{"formula": "Ta2Pd4Au3", "sg": "C2/m, no. 12", "xc": "WC", "average DOS within approximately ±0.2 eV of the Fermi level [states/eV per atom]": 0.324}
{"formula": "Sc2TiC2", "sg": "C2/m, no. 12", "xc": "r2SCAN", "reflectance at 589 nm [%]": 40.61, "optical constant n at 589 nm": 2.981, "imaginary part of the refractive index at 589 nm": 2.056, "optical constant n at 193 nm": 1.613, "imaginary part of the refractive index at 193 nm": 1.893}